Calculated properties

## Li3B7O12 in P-1, electrons
r2SCAN + spin-orbit coupling results
Seebeck coefficient S at T = 900 K and doping concentration 1e+18 cm⁻³: -598 μV/K
Seebeck coefficient S at T = 900 K and doping concentration 1e+19 cm⁻³: -400 μV/K
Seebeck coefficient S at T = 900 K and doping concentration 1e+20 cm⁻³: -210 μV/K
Seebeck coefficient S at T = 900 K and doping concentration 1e+21 cm⁻³: -57 μV/K

## Ba2GaGeN in P2_1/m, mobile electrons
HSE06 + spin-orbit coupling results
Seebeck coefficient S at T = 900 K and doping concentration 1e+18 cm⁻³: 83 μV/K
Seebeck coefficient S at T = 900 K and doping concentration 1e+19 cm⁻³: -43 μV/K
Seebeck coefficient S at T = 900 K and doping concentration 1e+20 cm⁻³: -219 μV/K
Seebeck coefficient S at T = 900 K and doping concentration 1e+21 cm⁻³: -80 μV/K

## NaI·2H2O in P-1, hole transport
HSE06 + spin-orbit coupling results
Seebeck coefficient S at T = 900 K and doping concentration 1e+18 cm⁻³: 793 μV/K
Seebeck coefficient S at T = 900 K and doping concentration 1e+19 cm⁻³: 595 μV/K
Seebeck coefficient S at T = 900 K and doping concentration 1e+20 cm⁻³: 396 μV/K
Seebeck coefficient S at T = 900 K and doping concentration 1e+21 cm⁻³: 194 μV/K

## SnGeS2 in Pmc2_1, hole transport
HSE06 + spin-orbit coupling results
Seebeck coefficient S at T = 900 K and doping concentration 1e+18 cm⁻³: 632 μV/K
Seebeck coefficient S at T = 900 K and doping concentration 1e+19 cm⁻³: 438 μV/K
Seebeck coefficient S at T = 900 K and doping concentration 1e+20 cm⁻³: 261 μV/K
Seebeck coefficient S at T = 900 K and doping concentration 1e+21 cm⁻³: 139 μV/K